{"formula": "single Ta adatom at a densely packed step edge of Cu(100)", "xc": "r²SCAN+rVV10", "remark": "this method missed its lab check on barriers; the adatom is metastable, as it's lower once it enters or rearranges the surface; functionals disagree on its spin", "hopping barrier along the step's foot [eV]": 0.386, "barrier for descending the step by a hop, from its upper edge [eV]": 1.459, "barrier for descending the step by exchange, from its upper edge [eV]": 0.256}